Formula & Space group & Functional & Remark & Formation energy [eV/atom] \\
\hline
PtPdV$_{6}$Si$_{3}$Ge & Pm & PET-OMat-S (machine-learned potential) & - & -0.39 \\
vanadium digermanide & P6$_{2}$22 & BEEF-vdW & doubtful: it includes the strain energy of another functional's geometry & -0.11 \\
LaBiO$_{2}$Se & P2$_{1}$/m & DFT-HSE06 & - & -2.07 \\
Rh$_{3}$Ga$_{2}$Al$_{2}$ intermetallic & R$\bar{3}$m & r²SCAN+SOC & - & -0.83 \\
Ni$_{3}$PdTi$_{4}$ intermetallic & Cm & DFT-PBEsol & - & -0.42 \\
CsS (cesium sulfide) & P$\bar{6}$2m & DFT-PBEsol & - & -0.99 \\
Ba$_{4}$Ca$_{4}$ZnCd$_{3}$ intermetallic & Cm & vdW-DF-C09 & doubtful: it includes the strain energy of another functional's geometry & -0.06 \\
SnNi2S3 & P-3m1 & DFT-PBEsol & - & -0.43 \\
Hf$_{5}$Mn$_{4}$Ru intermetallic & P4/mmm & DFT-PBEsol & - & -0.26 \\
WZnAl$_{2}$ intermetallic & I$\bar{4}$m2 & r²SCAN+D3(BJ) & - & -0.13 \\
Hf$_{2}$TiSe$_{4}$Te$_{2}$ & C2/m & rev-vdW-DF2 & doubtful: it includes the strain energy of another functional's geometry & -1.10 \\
MgHf4Zn & P4/mmm & vdW-DF-cx & doubtful: it includes the strain energy of another functional's geometry & -0.06 \\
FeSN & Pmn2$_{1}$ & MS1 & doubtful: it includes the strain energy of another functional's geometry & -0.11 \\
Ti$_{4}$Al$_{3}$ intermetallic & P6$_{3}$/m & DFT-HSE06 & doubtful: it includes the strain energy of another functional's geometry & -0.37 \\
Zr$_{4}$CuSe$_{4}$S$_{4}$ & F$\bar{4}$3m & DFT-PBEsol & - & -1.37 \\
Pt$_{3}$Cu$_{2}$Al$_{2}$ intermetallic & R3m & DFT-PBEsol & - & -0.34 \\